First-principles data

formula, space group, case, functional, remark, result
Co3Ni4Ga5, P-3m1, -, r2SCAN, -, compression modulus 176 GPa
CaPbTe2, #166, -, r²SCAN+rVV10, -, calculated density 6.23 g cm⁻³; energy relative to competing phases 25 meV atom⁻¹; cohesive energy per atom 3.75 eV atom⁻¹
Ca5Al6V4O24, #98, (001) slab, r2SCAN, -, γ_surf 0.99 J/m2
Gd12Al17Si3O45N3, #1, -, r2SCAN, the magnetic order is undecided, magnetization M 0.00 μB per atom
Sr5Al2Sb6, #55, -, r²SCAN+rVV10, -, magnetization M 0.00 μB per atom
Ca7AgCu6O12Cl4, #38, -, r²SCAN+rVV10, -, elongation of the Wulff shape 1.07; flatness of the crystal's equilibrium form 4.54; percentage of total facet area from the dominant form in the equilibrium morphology 70 %; average surface energy of the equilibrium crystal shape 0.52 J/m2; energy of formation for a particle 5 nanometres in size -1.915 eV atom⁻¹; equilibrium morphology sphericity 0.64
CaInPTe, #186, (21-30) slab, r²SCAN+rVV10, -, γ_surf 0.52 J/m2
BiCu16Zn7AlSi7Te32, Cm, (111) surface, r2SCAN, -, γ_surf 0.33 J/m2